DFT results

[r2SCAN+rVV10] monoclinic NbBaS4 (#15): D_calc = 3.94 g/cm3